DFT results

When rhombohedral SrZrSb2 in R3m is calculated with r2SCAN+rVV10, the Sr-site V_zz is -4.40 ×10²¹ V/m², the electric field gradient asymmetry η at the strontium nucleus is 0.00, the Sr NQCC (absolute value) is 32.4 MHz, the highest-frequency Sr NQR line is 5.41 MHz, the Zr-site V_zz is -3.56 ×10²¹ V/m² and the electric field gradient asymmetry η at the zirconium nucleus is 0.00.

When monoclinic LiCr2F6 in Pc is calculated with r2SCAN+U, the Li-site V_zz is 0.062 ×10²¹ V/m², the electric field gradient asymmetry η at the lithium nucleus is 0.93, the Li NQCC (absolute value) is 0.060 MHz and the highest-frequency Li NQR line is 0.034 MHz.

We ran r2SCAN on Cs3NaMo2O8 in P-3m1 and found that its Na-site V_zz is -0.36 ×10²¹ V/m², its electric field gradient asymmetry η at the sodium nucleus is 0.00, its Na NQCC (absolute value) is 0.916 MHz, its highest-frequency Na NQR line is 0.458 MHz, its Mo-site V_zz is -2.22 ×10²¹ V/m² and its electric field gradient asymmetry η at the molybdenum nucleus is 0.00.

We ran r2SCAN on orthorhombic MoNi2Pt5 in Pbam and found that its Mo-site V_zz is 3.73 ×10²¹ V/m², its electric field gradient asymmetry η at the molybdenum nucleus is 0.56, its Mo NQCC (absolute value) is 1.98 MHz, its highest-frequency Mo NQR line is 0.565 MHz, its Ni-site V_zz is 1.72 ×10²¹ V/m² and its electric field gradient asymmetry η at the nickel nucleus is 0.82.

When triclinic Cu(SCN)2 in P-1 is calculated with r2SCAN+rVV10, the N-site V_zz is -2.36 ×10²¹ V/m², the electric field gradient asymmetry η at the nitrogen nucleus is 0.87, the N NQCC (absolute value) is 1.17 MHz, the highest-frequency N NQR line is 1.13 MHz, the S-site V_zz is 19.7 ×10²¹ V/m² and the electric field gradient asymmetry η at the sulfur nucleus is 0.53.

We ran r2SCAN on monoclinic La2Sc3Sn4 in P21/c and found that its La-site V_zz is 3.17 ×10²¹ V/m², its electric field gradient asymmetry η at the lanthanum nucleus is 0.55, its La NQCC (absolute value) is 15.8 MHz and its highest-frequency La NQR line is 3.28 MHz.

When monoclinic La6SbP2Se3 in C2/m is calculated with r2SCAN+rVV10, the Sb-site V_zz is 1.67 ×10²¹ V/m², the electric field gradient asymmetry η at the antimony nucleus is 0.27, the Sb NQCC (absolute value) is 21.9 MHz, the highest-frequency Sb NQR line is 6.47 MHz, the P-site V_zz is 0.46 ×10²¹ V/m² and the electric field gradient asymmetry η at the phosphorus nucleus is 0.29.

When YZnAl in P63/mmc is calculated with r2SCAN, the Al-site V_zz is 2.24 ×10²¹ V/m², the electric field gradient asymmetry η at the aluminum nucleus is 0.00, the Al NQCC (absolute value) is 7.94 MHz and the highest-frequency Al NQR line is 2.38 MHz.

We ran r2SCAN on KPaNb2O8 in P-3m1 and found that its Nb-site V_zz is -1.27 ×10²¹ V/m², its electric field gradient asymmetry η at the niobium nucleus is 0.00, its Nb NQCC (absolute value) is 9.85 MHz and its highest-frequency Nb NQR line is 1.64 MHz.

We ran r2SCAN+rVV10 on orthorhombic Cs2KGaSb2 in Ibam and found that its Sb-site V_zz is -26.3 ×10²¹ V/m², its electric field gradient asymmetry η at the antimony nucleus is 0.35, its Sb NQCC (absolute value) is 345 MHz and its highest-frequency Sb NQR line is 101 MHz.

We ran r2SCAN on V15Ru in Pm-3m and found that its Ru-site V_zz is 0.00 ×10²¹ V/m².

When monoclinic CeCoPa2O8 in P2/m is calculated with r2SCAN+U, the Co-site V_zz is 6.08 ×10²¹ V/m², the electric field gradient asymmetry η at the cobalt nucleus is 0.83, the Co NQCC (absolute value) is 61.7 MHz and the highest-frequency Co NQR line is 12.2 MHz.

When monoclinic Ag5Ga in C2/m is calculated with r2SCAN, the Ga-site V_zz is -1.16 ×10²¹ V/m², the electric field gradient asymmetry η at the gallium nucleus is 0.30, the Ga NQCC (absolute value) is 4.81 MHz and the highest-frequency Ga NQR line is 2.44 MHz.

We ran r2SCAN on tetragonal Y2MgMnC in P4/mmm and found that its Y-site V_zz is -15.8 ×10²¹ V/m², its electric field gradient asymmetry η at the yttrium nucleus is 0.34, its Mg-site V_zz is -0.41 ×10²¹ V/m², its electric field gradient asymmetry η at the magnesium nucleus is 0.00, its Mg NQCC (absolute value) is 1.97 MHz and its highest-frequency Mg NQR line is 0.591 MHz.

We ran r2SCAN on hexagonal TaMnP in P-62m and found that its Ta-site V_zz is -11.5 ×10²¹ V/m², its electric field gradient asymmetry η at the tantalum nucleus is 0.98, its Ta NQCC (absolute value) is 880 MHz, its highest-frequency Ta NQR line is 169 MHz, its Mn-site V_zz is 1.10 ×10²¹ V/m² and its electric field gradient asymmetry η at the manganese nucleus is 0.72.

We ran r2SCAN+rVV10 on monoclinic CsSnSbS3 in P21/m and found that its Cs-site V_zz is 9.15 ×10²¹ V/m², its electric field gradient asymmetry η at the cesium nucleus is 0.59, its Cs NQCC (absolute value) is 0.759 MHz, its highest-frequency Cs NQR line is 0.157 MHz, its Sn-site V_zz is -17.0 ×10²¹ V/m² and its electric field gradient asymmetry η at the tin nucleus is 0.00.

When epsilon-FeO(OH) in Pmn21 is calculated with r2SCAN+U, the Fe-site V_zz is 1.76 ×10²¹ V/m², the electric field gradient asymmetry η at the iron nucleus is 0.50, the H-site V_zz is 2.80 ×10²¹ V/m², the electric field gradient asymmetry η at the hydrogen nucleus is 0.06, the H NQCC (absolute value) is 0.193 MHz and the highest-frequency H NQR line is 0.148 MHz.

We ran r2SCAN+U on trigonal ZnSnVF6 in P-31c and found that its V-site V_zz is 0.68 ×10²¹ V/m², its electric field gradient asymmetry η at the vanadium nucleus is 0.00, its V NQCC (absolute value) is 0.853 MHz, its highest-frequency V NQR line is 0.183 MHz, its F-site V_zz is -6.20 ×10²¹ V/m² and its electric field gradient asymmetry η at the fluorine nucleus is 0.36.

When trigonal LaY2As3 in P-3m1 is calculated with r2SCAN+rVV10, the La-site V_zz is -0.44 ×10²¹ V/m², the electric field gradient asymmetry η at the lanthanum nucleus is 0.00, the La NQCC (absolute value) is 2.17 MHz, the highest-frequency La NQR line is 0.465 MHz, the Y-site V_zz is 0.06 ×10²¹ V/m² and the electric field gradient asymmetry η at the yttrium nucleus is 0.00.

When tetragonal Mg5Pt4Cu in P4/mmm is calculated with r2SCAN, the Cu-site V_zz is 1.54 ×10²¹ V/m², the electric field gradient asymmetry η at the copper nucleus is 0.00, the Cu NQCC (absolute value) is 8.17 MHz and the highest-frequency Cu NQR line is 4.09 MHz.

When langasite-type Sr3Ga3TaSi2O14 is calculated with r2SCAN, the Sr-site V_zz is 2.73 ×10²¹ V/m², the electric field gradient asymmetry η at the strontium nucleus is 0.53, the Sr NQCC (absolute value) is 20.2 MHz, the highest-frequency Sr NQR line is 3.28 MHz, the Ga-site V_zz is -6.11 ×10²¹ V/m² and the electric field gradient asymmetry η at the gallium nucleus is 0.01.

When orthorhombic TlNbOCl4 in Pbca is calculated with r2SCAN+rVV10, the Tl-site V_zz is 5.06 ×10²¹ V/m², the electric field gradient asymmetry η at the thallium nucleus is 0.91, the Nb-site V_zz is -15.3 ×10²¹ V/m², the electric field gradient asymmetry η at the niobium nucleus is 0.11, the Nb NQCC (absolute value) is 119 MHz and the highest-frequency Nb NQR line is 19.7 MHz.

When monoclinic RaYb2F8 in C2/m is calculated with r2SCAN, the Ra-site V_zz is 4.54 ×10²¹ V/m² and the electric field gradient asymmetry η at the radium nucleus is 0.18.

We ran r2SCAN+rVV10 on Bi3Te2Se in P-3m1 and found that its Se-site V_zz is -9.82 ×10²¹ V/m² and its electric field gradient asymmetry η at the selenium nucleus is 0.00.

We ran r2SCAN+U on triclinic NiU3O10 in P-1 and found that its Ni-site V_zz is 4.54 ×10²¹ V/m², its electric field gradient asymmetry η at the nickel nucleus is 0.03, its Ni NQCC (absolute value) is 17.8 MHz and its highest-frequency Ni NQR line is 8.88 MHz.

When tetragonal YCo4Zn8 in I4/mmm is calculated with r2SCAN, the Y-site V_zz is 8.40 ×10²¹ V/m², the electric field gradient asymmetry η at the yttrium nucleus is 0.00, the Co-site V_zz is 2.14 ×10²¹ V/m², the electric field gradient asymmetry η at the cobalt nucleus is 0.87, the Co NQCC (absolute value) is 21.8 MHz and the highest-frequency Co NQR line is 4.28 MHz.

When monoclinic K6OBr2Cl2 in C2/m is calculated with r2SCAN+rVV10, the O-site V_zz is 1.32 ×10²¹ V/m², the electric field gradient asymmetry η at the oxygen nucleus is 0.78, the O NQCC (absolute value) is 0.819 MHz, the highest-frequency O NQR line is 0.224 MHz, the Br-site V_zz is -1.84 ×10²¹ V/m² and the electric field gradient asymmetry η at the bromine nucleus is 0.86.

We ran r2SCAN on CaCuSb in P63/mmc and found that its Ca-site V_zz is -0.15 ×10²¹ V/m², its electric field gradient asymmetry η at the calcium nucleus is 0.00, its Ca NQCC (absolute value) is 0.148 MHz, its highest-frequency Ca NQR line is 0.032 MHz, its Cu-site V_zz is 7.24 ×10²¹ V/m² and its electric field gradient asymmetry η at the copper nucleus is 0.00.

When rhombohedral CsInGa2I8 in R-3 is calculated with r2SCAN+rVV10, the Cs-site V_zz is -1.99 ×10²¹ V/m², the electric field gradient asymmetry η at the cesium nucleus is 0.00, the Cs NQCC (absolute value) is 0.165 MHz, the highest-frequency Cs NQR line is 0.035 MHz, the In-site V_zz is -0.36 ×10²¹ V/m² and the electric field gradient asymmetry η at the indium nucleus is 0.00.

When SrPdIn in Pnma is calculated with r2SCAN, the Sr-site V_zz is 3.26 ×10²¹ V/m², the electric field gradient asymmetry η at the strontium nucleus is 0.04, the Sr NQCC (absolute value) is 24.0 MHz, the highest-frequency Sr NQR line is 4.00 MHz, the In-site V_zz is -7.41 ×10²¹ V/m² and the electric field gradient asymmetry η at the indium nucleus is 0.18.

We ran r2SCAN on tetragonal YCo2Ge2 in I4/mmm and found that its Ge-site V_zz is 8.07 ×10²¹ V/m², its electric field gradient asymmetry η at the germanium nucleus is 0.07, its Ge NQCC (absolute value) is 38.3 MHz and its highest-frequency Ge NQR line is 6.37 MHz.

When tetragonal Sr2Cu4AuGe3 in P-4m2 is calculated with r2SCAN, the Sr-site V_zz is 0.84 ×10²¹ V/m², the electric field gradient asymmetry η at the strontium nucleus is 0.84, the Sr NQCC (absolute value) is 6.18 MHz and the highest-frequency Sr NQR line is 0.969 MHz.